DFT results

At the CCSD(T)//PBE0-D3(BJ) level, the gas-phase reaction SiMe4 + H2O → SiMe3(OH) + CH4 (remark: not checked against measurements; the barrier from the reactants' complex may be much higher) shows a H_TS − ΣH(separated reactants) at 298 K, one step of 205.3 kJ mol⁻¹. According to CCSD(T)//PBE0-D3(BJ), the gas-phase reaction Ga(OtBu)3 → Ga(OH)(OtBu)2 + Me2C=CH2 (remark: not checked against measurements) has a ΔH‡ (298 K), one step of 249.7 kJ mol⁻¹. At the CCSD(T)//PBE0-D3(BJ) level, the gas-phase reaction AlH2(iPr-amd) → AlH2(CH3) + CH3CH(CH3)NCNCH(CH3)CH3 (iPr-amd: N,N'-diisopropylacetamidinate) (remark: the same calculation in ωB97M-V missed its lab check on main-group barriers; the saddle lies below the separated products; a bond opens before this saddle, over an unknown barrier) shows an enthalpy of activation at 298 K for a single step of 252.0 kJ mol⁻¹. At the r2SCAN-D4//ωB97M-V level, the gas-phase reaction NiCl2 + H2 → NiHCl + HCl (remark: not checked against measurements; the saddle lies below the separated products; oxidative addition wasn't searched) shows a H_TS − ΣH(separated reactants) at 298 K, one step of 104.1 kJ mol⁻¹. At the PW6B95-D3(BJ)//ωB97X-D3(BJ) level, the gas-phase ligand exchange Si(CH3)3(N(CH3)2) + AlCl3 → SiCl(CH3)3 + Al(N(CH3)2)Cl2 (remark: not checked against measurements; the saddle lies below the separated products) shows an enthalpy barrier at 298 K with respect to the free reactants on the singlet potential energy surface of -19.4 kJ mol⁻¹. According to ωB97M-V//ωB97X-D3(BJ), the gas-phase reaction Si(CH3)2(N(CH3)2)2 + B(OH)(OSiH3)2 → Si(CH3)2(N(CH3)2)(OB(OSiH3)2) + HN(CH3)2 (second reactant: a molecular model of boron's hydroxyl; surface modeled: silica) (remark: not checked against measurements; part of the path wasn't followed, so the barrier may be higher) has an enthalpy barrier at 298 K with respect to the free reactants on the singlet potential energy surface of 39.1 kJ mol⁻¹. At the PBE0-D3(BJ) level, the gas-phase reaction SiMe(OMe)3 → SiHMe(OMe)2 + HCHO (remark: not checked against measurements) shows a ΔH‡ (298 K), one step of 292.0 kJ mol⁻¹ and an entropy of activation at 298 K and 1 bar (one step) of -22 J/(mol K). At the CCSD(T)//PBE0-D3(BJ) level, the gas-phase reaction GeMe3(vinyl) → GeHMe3 + C2H2 (remark: not checked against measurements) shows a ΔH‡ (298 K), one step of 363.4 kJ mol⁻¹.